Simulation summary

transition-state theory on optB88-vdW//r2SCAN+rVV10 predicts that the reaction C4H12NSi* + H2 → C4H13NSi + H* at a full inhibitor layer of bis(dimethylamino)dimethylsilane (bound by SiMe2(NMe2)2 + H* → SiC4H12N* + C2H7N; 2.0 per nm²) on amorphous TiO2 surface with an OH density of 4.1 nm⁻² (1.46 nm² supercell, gas pressure 10 Pa) (remark: r2SCAN+rVV10 missed its lab check on layers' densities and losses; one patch of a glass that a learned potential made; the saddle covers only part of the step; with estimated vibrations) has a log10 of the rate constant of the reaction from the adsorbed state in s⁻¹ (250 °C) of -10.0. transition-state theory on optB88-vdW//r2SCAN+rVV10 predicts that the reaction MoOF4 → MoOF3* + F* at a full inhibitor layer of (dimethylamino)trimethylsilane (bound by SiMe3(NMe2) + H* → SiC3H9* + C2H7N; 2.8 per nm²), less one molecule per cell, on amorphous SiO2 surface with an OH density of 4.1 nm⁻² (1.45 nm² supercell, gas pressure 10 Pa) (remark: not checked against measurements; an unconfirmed saddle; one patch of a glass that a learned potential made; the slab has a lower form; with estimated vibrations) has a log10 of the rate constant of the reaction from the adsorbed state in s⁻¹ (400 °C) of 5.8. transition-state theory on rev-vdW-DF2//r2SCAN+rVV10 gives the reaction Si2Cl6 → Si2Cl5* + Cl* on Cu (111), bare (0.88 nm² supercell, gas pressure 10 Pa) (remark: this method missed its lab check on sticking probabilities; a lower, reacted state exists) a log10 of the rate constant of the reaction from the adsorbed state in s⁻¹ (250 °C) of 5.7. transition-state theory on rev-vdW-DF2//r2SCAN+rVV10 gives the reaction MoCl5 → MoCl4* + Cl* at a full inhibitor layer of butylphosphonic acid (bound by BuPO3H2 + OH* → PC4H10O3* + H2O; 4.5 per nm²), less one molecule per cell, on hydroxylated monoclinic ZrO2(-111), with 4.5 bridging OH per nm² (1.33 nm² cell, gas at 10 Pa) (remark: not checked against measurements; an unconfirmed saddle; the reference layer relaxed to a lower form; with estimated vibrations) a log10 of the rate constant of the reaction from the adsorbed state in s⁻¹ (400 °C) of -1.0. transition-state theory on optB88-vdW//r2SCAN+rVV10 gives the reaction Ru(tmm)(CO)3 → Ru(tmm)(CO)2* + CO* (Ru(tmm)(CO)3 = tricarbonyl(trimethylenemethane)ruthenium) at a full inhibitor layer of acetic acid (bound by AcOH → C2H3O2* + ½ H2; 7.6 per nm²), less one molecule per cell, on Ru (0001), bare (1.57 nm² supercell, gas pressure 10 Pa) (remark: not checked against measurements; from a constrained structure, not a true saddle; the inhibitors move aside, over an unknown barrier; with estimated vibrations) a log10 of the rate constant of the reaction from the adsorbed state in s⁻¹ (250 °C) of -18.2. transition-state theory on optB88-vdW//r2SCAN+rVV10 gives the reaction MoOF4 → MoOF3* + F* at a full inhibitor layer of acetylacetone (enol) (bound by Hacac → C5H7O2* + ½ H2; 2.7 per nm²) on bare W(110) (1.48 nm² cell, gas at 10 Pa) (remark: not checked against measurements; other bonds change too; the adsorbed precursor is ionized, so this holds only at about one per cell; with estimated vibrations) a log10 of the rate constant of the reaction from the adsorbed state in s⁻¹ (400 °C) of 8.2 and a log10 of the forward rate per site in s⁻¹, ignoring the reverse reaction (400 °C) of 3.7. transition-state theory on rev-vdW-DF2//r2SCAN+rVV10 gives the reaction O-H* + MoOCl4 → O-MoCl4(OH)* on amorphous Ta2O5 surface with an OH density of 4.7 nm⁻² (1.27 nm² supercell, gas pressure 10 Pa) (remark: this method missed its lab check on sticking probabilities; includes a surface proton's move; one patch of a glass that a learned potential made; the slab has a lower form; with estimated vibrations) a log10 of the rate constant of the reaction from the adsorbed state in s⁻¹ (250 °C) of 6.3. transition-state theory on HSE06-D3(BJ)//r2SCAN+rVV10 predicts that the reaction [C4H4N]* + MoCl5 → Cl* + [C4H4N]MoCl4 at a full inhibitor layer of pyrrole (bound by pyrrole + OH* → C4H4N* + H2O; 2.7 per nm²) on amorphous Al2O3 with 7.2 OH per nm² (1.11 nm² cell, gas at 10 Pa) (remark: not checked against measurements; from a constrained structure, not a true saddle; its electronic state is in doubt; one patch of a glass that a learned potential made; the slab has a lower form; with estimated vibrations) has a log10 of the rate constant of the reaction from the adsorbed state in s⁻¹ (400 °C) of -3.3. transition-state theory on HSE06-D3(BJ)//r2SCAN+rVV10 predicts that the reaction Ru(EtCp)2 → C14H17Ru* + H* (by C-H scission; Ru(EtCp)2 = bis(ethylcyclopentadienyl)ruthenium) on amorphous MoO3 with 4.1 OH per nm² (a model of molybdenum's native oxide) (1.46 nm² cell, gas at 10 Pa) (remark: r2SCAN+rVV10 missed its lab check on sticking probabilities; a lower path may exist; an electron probably moves on adsorption; its electronic state is in doubt; one patch of a glass that a learned potential made; the adsorbed molecule is an ion; with estimated vibrations) has a log10 of the rate constant of the reaction from the adsorbed state in s⁻¹ (250 °C) of -3.2. transition-state theory on optB88-vdW//r2SCAN+rVV10 gives the reaction iPrOH → C3H7O* + H* (by C-H scission, with the H going to the surface's N; iPrOH = isopropanol) on bare TiN(100) (1.16 nm² cell, gas at 10 Pa) (remark: r2SCAN+rVV10 missed its lab check on sticking probabilities; its electronic state is in doubt; with estimated vibrations) a log10 of the rate constant of the reaction from the adsorbed state in s⁻¹ (250 °C) of 1.4. transition-state theory on rev-vdW-DF2//r2SCAN+rVV10 gives the reaction MoOCl4 → MoOCl3* + Cl* at a full inhibitor layer of aniline (bound by aniline → C6H6N* + ½ H2; 2.6 per nm²), less one molecule per cell, on Mo (110), bare (1.54 nm² supercell, gas pressure 10 Pa) (remark: not checked against measurements; with estimated vibrations) a log10 of the rate constant of the reaction from the adsorbed state in s⁻¹ (400 °C) of 11.1. transition-state theory on ωB97M-V//r2SCAN+rVV10 gives the reaction [C11H19O2]* + HfCp(NMe2)3 → NMe2* + [C11H19O2]Hf(C5H5)(NMe2)2* (HfCp(NMe2)3 = (cyclopentadienyl)tris(dimethylamido)hafnium) at a full inhibitor layer of 2,2,6,6-tetramethyl-3,5-heptanedione (enol) (bound by Hthd + OH* → C11H19O2* + H2O; 1.7 per nm²) on amorphous HfO2 surface with an OH density of 6.7 nm⁻² (1.19 nm² supercell, gas pressure 10 Pa) (remark: not checked against measurements; from a constrained structure, not a true saddle; one patch of a glass that a learned potential made; with estimated vibrations) a log10 of the rate constant of the reaction from the adsorbed state in s⁻¹ (250 °C) of -32.7. transition-state theory on rev-vdW-DF2//r2SCAN+rVV10 gives the reaction [C5H7O2]* + Ru(tmm)(CO)3 → [C5H7O2]Ru(tmm)(CO)2* + CO (Ru(tmm)(CO)3 = tricarbonyl(trimethylenemethane)ruthenium) at a full inhibitor layer of acetylacetone (enol) (bound by Hacac → C5H7O2* + H*; 2.6 per nm²), less one molecule per cell, on clean C54-TiSi2(001) surface (1.57 nm² supercell, gas pressure 10 Pa) (remark: not checked against measurements; an upper limit; from a constrained structure, not a true saddle; the slab has a lower form; the top may be a constrained point on the way into the layer; with estimated vibrations) a log10 of the rate constant of the reaction from the adsorbed state in s⁻¹ (250 °C) of -4.8. transition-state theory on optB88-vdW//r2SCAN+rVV10 predicts that the reaction Ru(C6H6)(chd) → Ru(C6H6)* + chd (Ru(C6H6)(chd) = (benzene)(1,3-cyclohexadiene)ruthenium) at a full inhibitor layer of acetylacetone (enol) (bound by Hacac + NH2* → C5H7O2* + NH3; 3.4 per nm²) on a-Si3N4 slab terminated by NH2 (4.3 nm⁻²) and NH (4.3 nm⁻²) (1.16 nm² supercell, gas pressure 10 Pa) (remark: not checked against measurements; a structure isn't fully relaxed; from a constrained structure, not a true saddle; its edge-sharing tetrahedra may be unusually reactive; one patch of a glass that a learned potential made; other bonds change too; the slab has a lower form; with estimated vibrations) has a log10 of the rate constant of the reaction from the adsorbed state in s⁻¹ (250 °C) of -56.2.